First-principles data

MoW₃Os₂Te₈ (P1); HSE06 hybrid DFT; mean distance from W to its 9 nearest neighbours 2.736 Å